First-principles data

Calculations on InGa₃N₄(010) [Cm] [wurtzite (11-20)] covered by MgMoN₂(101̄0) [P6₃/mmc] with r²SCAN+rVV10 yield an ideal work of separation (W_sep) of 1.45 J m-2, a d_min (film–substrate) of 1.95 Å and an interface dipole Δ of -0.722 eV.
With r²SCAN+rVV10, we obtain for LaP(100) [Fm3̄m] covered by ZnF₂(100) [P4₂/mnm] an ideal work of separation (W_sep) of 0.807 J m-2, a d_min (film–substrate) of 2.36 Å and an interface dipole Δ of 1.67 eV.
With r²SCAN+rVV10, we obtain for SnTe(100) [Fm3̄m] covered by Cu₂ZnSiS₄(110) [Pmn2₁] an ideal work of separation (W_sep) of 0.321 J m-2, a d_min (film–substrate) of 2.66 Å and an interface dipole Δ of 0.684 eV.
With r²SCAN+rVV10, we obtain for C(100) [Fd3̄m] covered by NaAlF₄(010) [Cmcm], coincidence cell 2 an ideal work of separation (W_sep) of 0.320 J m-2, a d_min (film–substrate) of 2.80 Å and an interface dipole Δ of -0.396 eV.
With r²SCAN+rVV10, we obtain for FeCo(110) [Pm3̄m] covered by Li(110) [Im3̄m] an ideal work of separation (W_sep) of 2.16 J m-2, a d_min (film–substrate) of 2.43 Å and a Φ(Li) − Φ(FeCo) of -1.73 eV.
With r²SCAN+rVV10, we obtain for TmMg(110) [Pm3̄m] covered by MnIr(112) [P4/mmm] an ideal work of separation (W_sep) of 3.89 J m-2, a d_min (film–substrate) of 2.72 Å and a Φ(MnIr) − Φ(TmMg) of 0.448 eV.
With r²SCAN+rVV10, we obtain for CaWO₄(001) (scheelite structure) covered by Ag(111) (remark: this method failed a lab check: a work of adhesion's change between two substrates) a separation work of 0.490 J m-2, a work of adhesion (limited to the metal's work of cohesion) of 0.487 J m-2 and an equilibrium contact angle of 127 deg.
Calculations on YAlO₃(100) [Pnma] covered by NaI(110) [Fm3̄m] with r²SCAN+rVV10 yield an ideal work of separation (W_sep) of 0.567 J m-2, a d_min (film–substrate) of 2.27 Å and an interface dipole Δ of -0.251 eV.